Calculated properties

[r2SCAN+rVV10] MnAuSe2 [#72]: plasma frequency = 0.81 eV, rms Fermi velocity = 2.84 ×10⁵ m/s, resistivity times mean free path = 229 ×10⁻¹⁶ Ω m², lowest plasma frequency = 0.48 eV, highest plasma frequency = 1.22 eV, resistivity times mean free path along best axis = 114 ×10⁻¹⁶ Ω m²
[DFT (r2SCAN)] Pd6Au3Ga [#11]: plasma frequency = 4.14 eV, rms Fermi velocity = 4.25 ×10⁵ m/s, resistivity times mean free path = 14.6 ×10⁻¹⁶ Ω m², lowest plasma frequency = 3.86 eV, highest plasma frequency = 4.46 eV, resistivity times mean free path along best axis = 13.2 ×10⁻¹⁶ Ω m²